(2×1)-reconstructed Si(100) with each dimer atom capped by a single Cl compared with amorphous HfO₂ bearing 6.7 OH/nm², initial uptake of MoO2Cl2 with no inhibitor, under 10 Pa of precursor | transition-state theory on r²SCAN+rVV10 (no better than guessing on published processes) (remark: this method missed its lab check on sticking probabilities; first steps on ideal surfaces, not a film's selectivity; one patch of a glass that a learned potential made; the limits are for a further step that takes 1 s or no time; this approach missed its lab check on selectivity) | lower-limit uptake-rate ratio of chlorine-passivated silicon to HfO₂ at 250 °C (log10 scale) -14.1 | lower-limit uptake-rate ratio of chlorine-passivated silicon to HfO₂ at 400 °C (log10 scale) -14.9 | lower-limit uptake-rate ratio of chlorine-passivated silicon to HfO₂ at 550 °C (log10 scale) -15.4 | upper limit of the log10 uptake rate ratio, Cl-terminated Si vs. HfO₂, at 250 °C -7.6 | upper limit of the log10 uptake rate ratio, Cl-terminated Si vs. HfO₂, at 400 °C -7.1 | upper limit of the log10 uptake rate ratio, Cl-terminated Si vs. HfO₂, at 550 °C -6.7